HSE run on near-interfacial oxygen vacancy in the SiO2/GaN(1-100) system, d = 3.9 Å from interface 1 into a-SiO2, local coordination 2 × Si (remark: one site in one model; a metastable level; this method missed its lab check) finished: thermodynamic charge transition level ε(+2/+1) referenced to the GaN valence band maximum = 1.49 eV, E_c − E(+2/+1), GaN = 1.72 eV, thermodynamic transition level ε(+2/+1) relative to the valence band maximum of amorphous SiO2 = 2.51 eV, conduction band minimum of amorphous SiO2 minus the (+2/+1) charge transition level = 4.97 eV, thermodynamic charge transition level ε(+1/0) referenced to the GaN valence band maximum = 0.37 eV, E_c − E(+1/0), GaN = 2.84 eV